{"compound": "TiSi", "system": "(010) thin film, around 8 angstroms thick, outermost titanium swapped out for tungsten", "method": "LDA+SOC", "work function φ [eV]": 4.6}